First-principles data

[TASK on r²SCAN geometries] heavily doped InSb (F-43m) with 6.25% substitution of Sb by Si ([Si] = 9.0×10²⁰ cm⁻³), ordered doping with neutral centers, lattice parameters constrained to undoped r2SCAN+rVV10 values, excluding spin-orbit coupling (remark: the same calculation in HSE06 missed its lab check): theoretical bandgap shift upon doping, measured between the host-like band edges = 0.020 eV
[HSE06 on r²SCAN geometries] a-Ga-Zn-O (cation ratio Ga:Zn = 1:2), Zn atom (bonded to 5 O; 3.62 Å from the defect) at an O vacancy holding one H (charge -1; as H on metal; the missing O was bonded to 1 Ga and 3 Zn; nearest metals Ga at 1.7 Å, Zn at 1.9 Å, Zn at 2.1 Å, Zn at 2.3 Å and Ga at 3.5 Å) (remark: such values missed their lab check; a learned potential made the glass; metals trap two of the electrons, and in HSE06 such forms are almost never as stable as charge +1): electric quadrupole interaction constant C_Q(⁶⁷Zn) = -12.4 MHz